First-principles data

formula & symmetry & theory & remark & E_f [eV per atom] \\
\hline
ZnCuAgSc & F-43m & LAK & - & -0.13 \\
Zn3CuRh2 & Cmmm & SevenNet-l3i5 (machine-learned potential) & - & -0.35 \\
La4Se3SCl4 & Pm & DFT (LDA) & doubtful: it includes the strain energy of another functional's geometry & -2.36 \\
SnThK2SeS3 & Pm & r2SCAN+D3(BJ)-ATM & doubtful: it includes the strain energy of another functional's geometry & -1.61 \\
AlCsS2 & C2/c & r2SCAN+D4 & - & -1.60 \\
Pt3Mg3Ge & R-3m & PET-MAD-S 1.6 (machine-learned potential) & - & -0.70 \\
ZrCoNiZn & F-43m & DFT-PBEsol & - & -0.33 \\
Sc2InAlGaN5 & Cm & DFT (LDA) & - & -1.28 \\